Simulation summary

| Crystal | Space group | System | Method | Valence band maximum below the vacuum level [eV] |
|---|---|---|---|---|
| (11-20) YLaO3 surface | #156 | d_slab = 3.8 Å | PBE | 4.38 |